DFT results

## HfZr3WC5 (R3m), uniaxial strain ε = +1.5% along [11-20]
DFT (PBEsol) results
density of states within about 0.2 eV of the Fermi energy: 0.234 states/eV per atom
strain energy per atom: 3.607 meV per atom
applied uniaxial stress (σ > 0 for tension): 6.368 GPa

## La2Au2SnAs (P-6m2), under biaxial strain of -3% in the (0001) plane
RPBE results
density of states within about 0.2 eV of the Fermi energy: 0.964 states/eV per atom